First-principles data

Calculations on Fe6GaAl (P4/mmm) with r2SCAN meta-GGA yield a L* of 84, an a* value of 2, a b* of 8 and a C* of 8.
Calculations on TbOsB4 (Pbam) with r2SCAN meta-GGA yield a L* of 69, an a* value of 0.00, a b* of -2 and a C* of 2.